WC predicts that substitutional Au on the Cu site (site 1 of 3) in Ca3 Cu4 [R-3] (1 out of 16) (remark: doubtful: it includes the strain energy of another functional's geometry) has a substitution energy of -1.45 eV.